Calculated properties

2H-aluminum nitride, scandium-for-aluminum substitution adjacent to a hafnium-for-aluminum substitution (Sc_Al–Hf_Al), charge -1, spin 1, about Cs symmetry, nucleus: Al with 4 N at 1.87 to 1.92 Å, 4.63 Å from the atom with the most spin by HSE06 (remark: the sign means little, as η is near 1) => ²⁷Al quadrupolar coupling constant -1.64 MHz, quadrupolar asymmetry parameter η_Q 0.97
corundum (aluminum oxide), selenium-for-oxygen substitution (Se_O), charge +1, spin 1/2, about C2 symmetry, nucleus: Al with 6 O at 1.85 to 2.04 Å, 4.74 Å from the atom with the most spin, mean of 2 alike by DD-PBE0 on HSE06 geometries (remark: this charge is never the stable one) => ²⁷Al quadrupolar coupling constant 3.18 MHz, Voronoi atomic spin population ρ 0.004 electrons